Calculated properties

With LDA, we obtain for neutral v_Rh (next to 2 Ga, 8 Rh and 2 V) in GaRh₆V (P4/mmm) (32 atoms/cell) a D(E) averaged from about 0.4 eV below to about 0.4 eV above E_F of 0.977 states/eV per atom.
Calculations on the (110) Pt₃V₂ surface (I4/mmm) (film thickness 3.8 Å) with r²SCAN+SOC (remark: doubtful) yield a D(E) averaged from about 0.2 eV below to about 0.2 eV above E_F of 1.213 states/eV per atom.
Calculations on BiTe₂ (C2/m) with HSE06+D3(BJ) yield a calculated E_g of 0.73 eV.
With GGA-PBEsol, we obtain for the (001) CoRh surface (C2/m) (film thickness 8.6 Å) (remark: doubtful) a total magnetic moment per atom of 1.23 μB/atom.
With r²SCAN, we obtain for Zn₃PtPd₃Mn (Pmmm) a D(E) averaged from about 0.4 eV below to about 0.4 eV above E_F of 0.240 states/eV per atom, a near-E_F spin polarization of -15.22 %, a modulus of rigidity (Hill average) of 62.62 GPa, a polycrystalline Young's modulus (Hill) of 166.6 GPa, a largest local spin magnetic moment μ_spin of 4.216 μB and an energy of mixing ΔE_mix (reference states: MnPd₄Zn₃ and MnPt₄Zn₃, both in space group Pmmm) of -13.97 meV/atom.
Calculations on the (112̄0) AlIn₃N₃P surface (P3m1) (film thickness 3.5 Å) with GGA-PBEsol yield an electron affinity χ of 3.76 eV.
Calculations on a neutral Ga-on-P antisite (next to 1 Ga and 3 In) in InGa2P3 (Pmn21) (24-atom cell, from the pure elements) with PBEsol+D3(BJ) (remark: doubtful: it includes the strain energy of another functional's geometry) yield an E_f of 2.07 eV.
Calculations on the (11-20) surface of Au5CuSn6 (P-31m) (11.2 Å film) with HSE (remark: doubtful: it includes the strain energy of another functional's geometry) yield a surface formation energy of 0.66 J/m^2.
Calculations on hexagonal YGaO3 (P63cm) with HSE yield a formation energy from the elements of -2.86 eV per atom.
With HSE, we obtain for Zr2TiRuN4 (P21/m) a D(E) averaged from about 0.4 eV below to about 0.4 eV above E_F of 0.183 states/eV per atom.
With GGA-PBEsol, we obtain for the (001) surface of Cu6Zn5Ge (P2/m) (6.4 Å film) a surface formation energy of 1.24 J/m^2.
Calculations on neutral Y_Sr in YMg₂Sr (P4/mmm) (pure-element reservoirs, 32-atom supercell) with HSE (remark: doubtful: it includes the strain energy of another functional's geometry) yield an E_f of 0.06 eV.